{"compound": "NiRh2Se2", "space_group": "Ibam", "method": "r²SCAN", "DOS(E_F) [per eV per atom]": 0.39}